DFT results

Q: What does r2SCAN meta-GGA give for ScFe4Ga4Al4 (space group I4/mmm, #139)?
A: The bulk modulus is 107 GPa.

Q: What does r2SCAN meta-GGA give for ZrNbTe4 (space group C2/m)?
A: The density is 6.35 g/cm³, the energy above competing phases is 50 meV/atom, the cohesive energy is 4.29 eV/atom and the states at Fermi level is 0.49 per eV per atom.

Task: estimate the r2SCAN+U result for BaMn2O(PO4)2 (space group Pnma, #62).
Answer: bulk modulus 94 GPa

Q: What does DFT (PBEsol) give for the Ta6Nb5Rh(100) surface (space group Immm, #71)?
A: The work function is 4.7 eV.

Q: What does HSE06 hybrid DFT give for BaCaCl4 (space group I41/a, #88)?
A: The calculated band gap is 6.8 eV.

Task: estimate the HSE06 hybrid DFT result for Fe2GeO4 (space group Fd-3m) (temperature: 300).
Answer: share of the heat-carrying phonons' scattering that is by four-phonon collisions at 300 K by the Boltzmann equation in HSE06 3.4 % and free path beyond which half of the heat is carried at 300 K by the Boltzmann equation in HSE06 40.4 nm

Q: What does r2SCAN+rVV10 give for the (010) surface of Cs2SnSe3 (space group C2/m)?
A: The surface energy is 0.2 J/m2.

Task: estimate the HSE06 hybrid DFT result for Tm2AlS (space group Cmcm, #63).
Answer: volume 22 Å³/atom

Task: estimate the PBE0 result for orthorhombic In2Mo3O12.
Answer: calculated least direct gap 6.43 eV, calculated band gap with spin-orbit coupling 6.40 eV, density 3.68 g/cm³ and energy above competing phases -85 meV/atom

Q: What does r2SCAN meta-GGA give for the (121) surface of Sc7Al3 (space group Immm)?
A: The work function is 3.7 eV.

Task: estimate the r2SCAN meta-GGA result for half-Heusler NbFeSb.
Answer: magnetic moment 0.0 μB/atom

Task: estimate the a calculation of effective masses (r2SCAN on HSE06's structure, without spin-orbit coupling) result for Zn4Te3Se (space group R3m, #160).
Answer: distance from the electrons' edge to the other spin's 0.00 eV, electrons' distance to the next band at their edge 1.22 eV, holes' least distance to the next band, among the states near their edge 0.00 eV, hole mass in the lightest direction 0.42 mₑ, hole mass in the heaviest direction 2.83 mₑ and distance from the holes' edge to the other spin's 0.00 eV